Calculated properties

crystal & case & method & remark & result \\
\hline
BCl$_3$(ads) on TiN(111) with oxygen termination (1 ML, next nitrogen sites) and an H:O ratio of 1:3 in the terminating layer, H being bound to O & undissociated, 1.08 molecules/nm² & rev-vdW-DF2 & not checked against measurements; an idealized termination & E$_{slab}$+ads − E$_{slab}$ − E$_{ads}$,free -1.22 eV \\
BaNiO3-type BaTiS$_3$ & r2SCAN-relaxed structure & GGA-PBEsol & its Fermi surface is small, so slight doping could change this greatly; it has a gap, or nearly one, in some functional, so may be no metal & G/A (ballistic) across (0001) 0.0618 ×10¹⁵ S/m²; G/A (ballistic) across (10$\bar{1}$0) 0.0384 ×10¹⁵ S/m²; G/A (ballistic) across (11$\bar{2}$0) 0.0387 ×10¹⁵ S/m²; G/A (ballistic) across (10$\bar{1}$1) 0.0521 ×10¹⁵ S/m² \\